Calculated properties

HSE06 predicts that K6Si2H5S4F (space group P1) has a volume of 23 Å³ per atom. r²SCAN predicts that ordered Mg0.5Hg0.5Se0.5S0.5 (space group R3m) has a volume of 26 Å³ per atom. r2SCAN+rVV10 predicts that AgSb4Te4F30 (space group I-4) has a volume of 18 Å³ per atom. r²SCAN gives Ba5NiBi3 (space group P63/mcm) a volume of 41 Å³ per atom. r2SCAN+rVV10 gives Rh4Ge3Bi (space group R3) a volume of 16 Å³ per atom. r2SCAN+U+rVV10 gives KCu3O4 (space group P4/mmm) a volume of 14 Å³ per atom. r²SCAN predicts that RhZr2Te6 (space group C2/m) has a volume of 31 Å³ per atom. r2SCAN+rVV10 gives CsScO(CN2) (space group P4/nmm) a volume of 20 Å³ per atom.